First-principles data

HfZrO₄ (Pc, monoclinic), complex of Hf-site La and Hf-site Ti, polar orthorhombic phase, Hf and Zr in alternate (001) planes, charge 0, spin 1/2, about C1 symmetry, nucleus: Hf with 7 O at 2.09 to 2.19 Å, 2.13 Å from the atom with the most spin by DD-PBE0 on HSE06 geometries (remark: a lower, rearranged state exists) → net spin on the atom (in its Voronoi cell) -0.007 electrons
beta-Si₃N₄ (P6₃/m, hexagonal), complex of Si-site C and Si-site Hf, charge +1, spin 1/2, about C1 symmetry, nucleus: Si with 4 N at 1.73 to 1.74 Å, 1.73 Å from the atom with the most spin by r2SCAN on HSE06 geometries → net spin on the atom (in its Voronoi cell) 0.006 electrons
zinc-blende InP (F4̄3m, cubic), complex of P-site N and P-site O, charge 0, spin 1/2, about Cs symmetry, nucleus: In with 1 N at 2.25 Å and 2 P at 2.63 Å, with the most spin by PBEsol on HSE06 geometries → net spin on the atom (in its Voronoi cell) 0.252 electrons
4H-SiC, complex of Si on the C site and Si-site Ti, 4H polytype, charge +3, spin 1/2, on the quasi-cubic site of C and the quasi-cubic site of Si, about Cs symmetry, nucleus: Si with 4 C at 1.88 to 1.91 Å, 5.08 Å from the atom with the most spin, mean of 2 alike by PBEsol on HSE06 geometries (remark: the ground state is unsure) → net spin on the atom (in its Voronoi cell) 0.014 electrons
wurtzite AlN, complex of Al-site Sc and Al-site Ti, charge 0, spin 1/2, about Cs symmetry, nucleus: Sc with 4 N at 2.03 to 2.09 Å, part of the defect, 3.12 Å from the atom with the most spin by HSE → net spin on the atom (in its Voronoi cell) 0.030 electrons, net p spin on the atom (in its PAW sphere) 0.002 electrons, net d spin on the atom (in its PAW sphere) 0.026 electrons
monoclinic HfO2 (P21/c), C on O's site next to S on O's site, charge +1, spin 1/2, on the O site with 3 Hf at a mean 2.08 Å and the O site with 3 Hf at a mean 2.08 Å, about C1 symmetry, nucleus: C with 1 S at 1.72 Å and 3 Hf at 2.20 to 2.37 Å, part of the defect and with the most spin by r2SCAN on HSE06 geometries → net spin on the atom (in its Voronoi cell) 0.623 electrons
diamond cubic Si (Fd3̄m, cubic), complex of an Au substitutional and interstitial Cr, charge +1, spin 1, about C3v symmetry, nucleus: Au with 4 Si at 2.36 to 2.49 Å and 1 Cr at 2.59 Å, part of the defect, 2.59 Å from the atom with the most spin by PBEsol on HSE06 geometries (remark: may be spin-contaminated) → net spin on the atom (in its Voronoi cell) -0.155 electrons
wurtzite GaN, complex of Ga-site Sn and interstitial F, charge +1, spin 1/2, about C1 symmetry, nucleus: Sn with 4 N at 2.05 to 2.07 Å and 1 F at 2.23 Å, part of the defect, 4.08 Å from the atom with the most spin by HSE → net spin on the atom (in its Voronoi cell) 0.000 electrons, net d spin on the atom (in its PAW sphere) 0.001 electrons